Computed values

Li₄Be₂SnGe [P-4m2] / HSE06 / energy of mixing from Li2BeSn and Li2BeGe in the F-43m structure 13.06 meV/atom
Li₈Be₄SnGe₃ [P-43m] / WC (remark: doubtful: it includes the strain energy of another functional's geometry) / energy of mixing from Li2BeSn and Li2BeGe in the F-43m structure 9.622 meV/atom
Li₈Be₄Sn₃Ge [P-43m] / r²SCAN / energy of mixing from Li2BeSn and Li2BeGe in the F-43m structure 8.436 meV/atom